Within TASK, near-interface C_O after H addition in a stack of amorphous Al2O3 on (001)-oriented bixbyite In2O3 (0.4 Å into the amorphous Al2O3 from interface 1) (remark: one site in one model; a metastable level in HSE06; the same calculation in HSE06 missed its lab check) is found to have a thermodynamic charge transition level ε(+1/0) above the valence-band maximum of bixbyite In2O3 of 0.96 eV and a thermodynamic charge transition level ε(0/-1) above the valence-band maximum of bixbyite In2O3 of 1.73 eV.